DFT results

RPBE predicts that a single In atom adsorbed on the pristine β-Mo2N(001) surface (unreacted with the surface) (remark: the same calculation in r2SCAN+rVV10 missed its lab check) has a binding energy relative to the free atom (positive = bound) of 2.19 eV.
HSE06+D3(BJ)//r2SCAN+rVV10 predicts that a single Cu atom adsorbed on bare Ge(100) in the p(2×2) asymmetric-dimer reconstruction (unreacted with the surface) (remark: the same calculation in r2SCAN+rVV10 missed its lab check; an atom lies within the surface) has a binding energy relative to the free atom (positive = bound) of 2.83 eV.